Calculated properties

Within DD-RSH-CAM, Pt on Si's site in 3C-SiC (space group F-43m) is found to have a nearest-neighbour Pt–C distance, charge state +2 of 1.99 angstrom, a Δr(Pt) from the lattice site, q = +2 of 0.01 angstrom, a nearest-neighbour Pt–C distance, charge state +1 of 2.01 angstrom, a Δr(Pt) from the lattice site, q = +1 of 0.01 angstrom, a nearest-neighbour Pt–C distance, charge state 0 of 2.03 angstrom and a Δr(Pt) from the lattice site, q = 0 of 0.01 angstrom.